r2SCAN meta-GGA predicts that the complex formed by a hydrogen interstitial and chlorine replacing oxygen (H_{i}–Cl_{O}) in corundum (Al2O3) (charge 0, atom: Al with 1 H at 1.54 Å, 4 O at 1.79 to 2.30 Å and 1 Cl at 2.38 Å, 1.5 Å from the defect) has a Bader charge of Al (ground state) of 2.47 e and a change in the Bader charge of Al (from the perfect crystal) of -0.04 e.